DFT results

compound & symmetry & system & method & remark & substitution energy [eV] \\
\hline
Co2Al5 & P63/mmc & Ru substituting for Co (12-fold site), 1 in 8 & DFT (PBEsol) & - & -0.25 \\
Bi2Te3-type In2Te3 & - & Y incorporated on the In sublattice (Y_In), 1 in every 14 substituted & PET-OMat-S (machine-learned potential) & doubtful: it includes the strain energy of another functional's geometry & -2.94 \\
omega-Ti & - & substitutional Sn (Sn_Ti) (14-fold site), 1 in every 36 substituted & r2SCAN+SOC & doubtful: it includes the strain energy of another functional's geometry & -0.94 \\
Sr3Al3Ge2SbO14 & P321 & Ag substituting for Sr, 1 in 6 & optB88-vdW & doubtful: it includes the strain energy of another functional's geometry & 8.30 \\
Si6CGe5 & C222 & Al substituting for Si (next to 1 C), 1 in 12 & r2SCAN+rVV10 & doubtful & -0.02 \\
L12 Pt3Sn & - & Ag incorporated on the Sn sublattice (Ag_Sn), 1 in every 8 substituted & DFT (PBEsol) & - & 1.60 \\
Cd2 Mg2 S5 Zn1 & Cm & Ag incorporated on the Zn sublattice (Ag_Zn), 1 in every 5 substituted & HSE06 hybrid DFT & - & 2.82 \\
Hf3 O8 Zr1 & Pm & F incorporated on the O sublattice (F_O) (site 2 of 8), 1 in every 16 substituted & DFT (PBEsol) & - & 1.13 \\
AgCd2InSe4 & I-42m & Au substituting for Ag, 1 in 4 & DFT (PBEsol) & - & 0.51 \\
nevskite (BiSe) & - & Ag incorporated on the Bi sublattice (Ag_Bi) (site 2 of 3), 1 in every 18 substituted & DFT-LDA & doubtful & 0.92 \\
Ti5Al2C3 MAX phase & - & Ge incorporated on the Al sublattice (Ge_Al), 1 in every 8 substituted & r2SCAN meta-GGA & - & -0.51 \\
L11 PtCu & R-3m & Li substituting for Pt, 1 in 16 & SG4 & doubtful: it includes the strain energy of another functional's geometry & 0.06 \\
MnAl6 & Cmcm & As substituting for Mn, 1 in 4 & DFT (PBEsol) & - & 2.47 \\
rhombohedral graphite (C) & - & substitutional Se (Se_C), 1 in every 50 substituted & PET-OMat-S (machine-learned potential) & doubtful: it includes the strain energy of another functional's geometry & 5.12 \\
ZrAgCu & P-6m2 & Nb substituting for Zr, 1 in 12 & SG4 & doubtful: it includes the strain energy of another functional's geometry & 0.62 \\
Al4 As6 B1 In1 & P3m1 & Sn incorporated on the In sublattice (Sn_In), 1 in every 4 substituted & TM & doubtful: it includes the strain energy of another functional's geometry & 0.60 \\
Ge1 Se4 Sn3 & Pm & Bi incorporated on the Se sublattice (Bi_Se) (site 1 of 4), 1 in every 16 substituted & rVV10 & - & 1.57 \\
Cd2 Hg3 S6 Zn1 & P3m1 & As incorporated on the S sublattice (As_S) (site 5 of 6), 1 in every 24 substituted & HSE06 hybrid DFT & doubtful: it includes the strain energy of another functional's geometry & 2.36 \\
Ca3 Pt1 Zn8 & R-3m & In incorporated on the Zn sublattice (In_Zn) (6-fold site), 1 in every 32 substituted & r2SCAN+SOC & doubtful: it includes the strain energy of another functional's geometry & 0.19 \\
As1 In1 & - & Re incorporated on the In sublattice (Re_In), 1 in every 16 substituted & DFT-LDA & doubtful: it includes the strain energy of another functional's geometry & 3.01 \\
Sr2ScZrO6 & C2/m & N substituting for O (3-fold site), 1 in 18 & DFT-LDA & doubtful: it includes the strain energy of another functional's geometry & 4.83 \\
Ga7 Hf1 & Fm-3m & Pb incorporated on the Ga sublattice (Pb_Ga) (next to 12 Ga), 1 in every 28 substituted & SG4 & doubtful: it includes the strain energy of another functional's geometry & 0.81 \\
Al3 Cu3 Ni2 & P-62m & In incorporated on the Al sublattice (In_Al), 1 in every 9 substituted & DFT-LDA & doubtful: it includes the strain energy of another functional's geometry & 1.31 \\
Fe1 Nb6 Sn2 & P31m & As incorporated on the Sn sublattice (As_Sn), 1 in every 6 substituted & r2SCAN meta-GGA & - & -1.50 \\
Ca2 Ge4 Ir3 Ni1 & C222 & In incorporated on the Ge sublattice (In_Ge) (site 1 of 3), 1 in every 12 substituted & DFT-LDA & doubtful: it includes the strain energy of another functional's geometry & 0.75 \\
Ga3 N2 Y7 & P2/m & Cd incorporated on the Ga sublattice (Cd_Ga) (16-fold site), 1 in every 6 substituted & SG4 & doubtful: it includes the strain energy of another functional's geometry & 0.51 \\
PdCuAl2 & P4/mmm & Co substituting for Cu, 1 in 8 & PET-OMat-S (machine-learned potential) & - & -0.69 \\
PtNi3CuAl3 & P4mm & Pd substituting for Pt, 1 in 4 & HSE06 hybrid DFT & - & 0.10 \\
BaBiO3 & P-1 & Sb substituting for Bi (site 2 of 2), 1 in 6 & DFT (PBEsol) & doubtful & -2.08 \\
Cu2 Mg1 S2 Se2 Si1 & C2 & P incorporated on the S sublattice (P_S), 1 in every 8 substituted & r2SCAN meta-GGA & - & 1.63 \\
LaHf2Pd9 & P4/mmm & Ti substituting for Hf, 1 in 4 & r2SCAN meta-GGA & - & 1.02 \\
Cd1 Cl6 Rb2 Sn1 & R-3 & Ca incorporated on the Rb sublattice (Ca_Rb), 1 in every 8 substituted & r2SCAN meta-GGA & doubtful & -0.04 \\